| formula | space group | theory | remark | energy relative to the P4mm order with 17% unlike pairs [meV/atom] |
|---|---|---|---|---|
| Ti<sub>2</sub>Nb<sub>2</sub>WRu<sub>3</sub> | I4mm | r²SCAN+rVV10 | doubtful: it includes the strain energy of another functional's geometry | -19.62 |